First-principles data

Q: What does HISS give for an H atom in an interstitial position near the boundary between orthorhombic Hf0.5Zr0.5O2(100) and amorphous SiO2 (within amorphous SiO2, 0.9 Å off interface 1, attached to 1 O in charge state q = +1, to 1 Si in charge state q = -1) (remark: one site in one model; a metastable level in HSE06; the H stays a proton, with its electrons on the stack's own atoms; the same calculation in HSE06 missed its lab check)?
A: The trap level Et(+1/0) referenced to EV of orthorhombic Hf0.5Zr0.5O2 is 6.23 eV and the trap level Et(0/-1) referenced to EV of orthorhombic Hf0.5Zr0.5O2 is 3.23 eV.